Simulation summary

a-Ga₂O₃, O atom (bonded to 3 Ga at 1.83 to 1.99 Å), sample 7, generated by quenching, no defect introduced
functional: r²SCAN
remark: such values missed their lab check; a learned potential made the glass
¹⁷O quadrupolar coupling constant C_Q: 6.04 MHz
asymmetry η_Q of the quadrupole coupling tensor: 0.25

amorphous oxide with a metal composition of In:Ga:Zn = 1:4:1, O atom (bonded to 3 Ga at 1.84 to 1.89 Å), sample 3, generated by quenching, no defect introduced
functional: HSE06 on r2SCAN geometries
remark: such values missed their lab check; a learned potential made the glass
¹⁷O quadrupolar coupling constant C_Q: 6.02 MHz

amorphous oxide with a metal composition of In:Ga:Zn = 2:3:1, O atom (bonded to 4 In; 3.00 Å from the defect) at an O vacancy (charge 0; the missing O was bonded to 1 In and 2 Ga; nearest metals Ga at 1.7 Å, Ga at 1.8 Å, In at 2.6 Å, In at 3.2 Å and Zn at 3.5 Å)
functional: LAK on r2SCAN geometries
remark: such values missed their lab check; a learned potential made the glass
¹⁷O quadrupolar coupling constant C_Q: 1.40 MHz

amorphous Ga-Zn-O with Ga:Zn = 1:5, O atom (bonded to 4 Zn; 3.22 Å from the defect) at an O vacancy (charge +2; the missing O was bonded to 5 Zn; nearest metals Zn at 2.3 Å, Zn at 2.3 Å, Zn at 2.4 Å, Zn at 2.6 Å and Zn at 2.7 Å)
functional: LAK on r2SCAN geometries
remark: such values missed their lab check; a learned potential made the glass; includes a lasting rearrangement of the glass
¹⁷O quadrupolar coupling constant C_Q: 1.21 MHz

amorphous In-Zn-O with In:Zn = 2:1, O atom (bonded to 3 In and 1 Zn; 2.73 Å from the defect) at an O vacancy holding two H (charge +2; as one H on metal and a hydroxyl; the missing O was bonded to 4 In; nearest metals In at 1.9 Å, In at 2.4 Å, In at 2.5 Å, In at 2.9 Å and Zn at 3.5 Å)
functional: LAK on r2SCAN geometries
remark: such values missed their lab check; a learned potential made the glass
¹⁷O quadrupolar coupling constant C_Q: -1.88 MHz

amorphous oxide with a metal composition of In:Ga:Zn = 2:1:1, O atom (bonded to 3 In and 1 Ga; 3.12 Å from the defect) at an O vacancy holding one H (charge -1; as H on metal; the missing O was bonded to 3 In and 1 Zn; nearest metals In at 1.8 Å, In at 2.1 Å, Zn at 2.2 Å, In at 2.3 Å and Ga at 3.2 Å)
functional: HSE06 on r2SCAN geometries
remark: such values missed their lab check; a learned potential made the glass; it may ionize in a larger cell; metals trap two of the electrons, and in HSE06 such forms are almost never as stable as charge +1
¹⁷O quadrupolar coupling constant C_Q: 2.36 MHz

amorphous oxide with a metal composition of In:Ga:Zn = 4:1:1, O atom (neighbours Ga at 1.86 Å (which has 4 O), Zn at 2.02 Å (4 O), In at 2.24 Å (5 O), In at 2.43 Å (6 O); 2.14 Å from the defect) at an O vacancy (charge +2; the missing O was bonded to 2 In and 1 Ga; nearest metals In at 2.0 Å, Ga at 2.1 Å, In at 2.7 Å, Zn at 3.1 Å and Ga at 3.1 Å)
functional: LAK on r2SCAN geometries
remark: such values missed their lab check; a learned potential made the glass
¹⁷O quadrupolar coupling constant C_Q: -2.09 MHz
asymmetry η_Q of the quadrupole coupling tensor: 0.86

amorphous In-Ga-O with In:Ga = 1:5, O atom (bonded to 2 In and 1 Ga; 3.27 Å from the defect) at an O vacancy holding two H (charge +2; as one H on metal and a hydroxyl; the missing O was bonded to 1 In and 2 Ga; nearest metals Ga at 1.8 Å, Ga at 1.9 Å, In at 2.3 Å, Ga at 3.1 Å and Ga at 3.3 Å)
functional: r²SCAN
remark: such values missed their lab check; a learned potential made the glass
¹⁷O quadrupolar coupling constant C_Q: 6.20 MHz
asymmetry η_Q of the quadrupole coupling tensor: 0.35